Al3C2 (P3m1) (spin-unpolarized) was studied in DFT (r2SCAN), where its E_form equals -0.18 eV atom⁻¹.